Calculated properties

When C2Hf3N (#139) is calculated with PBEsol, the elastic constant C33 is 591.7 GPa and the elastic constant C44 is 188.1 GPa.